First-principles data

HSE06 predicts that neutral interstitial H in Y2Pt4Ge3Si (P-4m2) (30-atom cell, from the pure elements) (remark: doubtful: it includes the strain energy of another functional's geometry) has a formation energy of 0.2 eV.
BEEF-vdW gives the (11-20) surface of In3Cu2Co2Sb3 (P3m1) (4.1 Å film) a computed band gap of 0.0 eV.